Computed values

compound  system  method  remark  activation energy Ea (reference: reactants adsorbed separately) [eV]
reaction Ru(CH2CHCHCH2)(PhEt)* + O* → Ru(PhEt)* + CH2CHCHCH2O* on Ru(10-15) precovered with 5.9 O per nm²  1.69 nm² cell, PhEt: ethylbenzene  rev-vdW-DF2  this method missed its lab check on clean surfaces' barriers; the layer rearranges into a higher form than its reference, and a lower one may exist; the search may have missed a lower arrangement of the layer; only an estimate, as no saddle converged  0.45
reaction Ir(hfac)(CO)2* + H* → Ir(CO)2* + Hhfac* on Ir(211) precovered with 5.5 H per nm²  1.82 nm² cell, Hhfac: hexafluoroacetylacetone (enol), hfac: hexafluoroacetylacetonate  optB88-vdW//rev-vdW-DF2  the same calculation in rev-vdW-DF2 missed its lab check on clean surfaces' barriers  0.74